According to LDA, pentaniobium trisilicide (Nb5Si3) in I4/mcm has a unit-cell parameter a of 6.512 angstrom and a cell length c of 11.732 angstrom. Experimentally, Nb5Si3 (I4/mcm) has a = 10, c = 5.07 Å (β, W5Si3 type).